Simulation summary

We ran PET-MAD-S 1.6 (machine-learned potential) on a neutral Se-on-Te antisite (SeTe) (site 2 of 3) in HgZn5Se3Te3 (Cm) (36-atom cell, from the pure elements) and found that its formation energy is -0.48 eV.

When a neutral In-on-Ga antisite (site 3 of 3) in InGaSeTe (P3m1) (36-atom cell, from the pure elements) is calculated with LDA (remark: doubtful: it includes the strain energy of another functional's geometry), the formation energy is -0.20 eV.

When a neutral Se-on-S antisite (site 1 of 6) in Cd4Zn3S6Se (R3m) (42-atom cell, from the pure elements) is calculated with r²SCAN, the formation energy is 0.26 eV.

We ran HSE06 on a neutral Pt vacancy (site 3 of 3) in Y2Pt4InGa3 (P-4m2) (30-atom cell, from the pure elements) (remark: doubtful: it includes the strain energy of another functional's geometry) and found that its formation energy is 2.03 eV.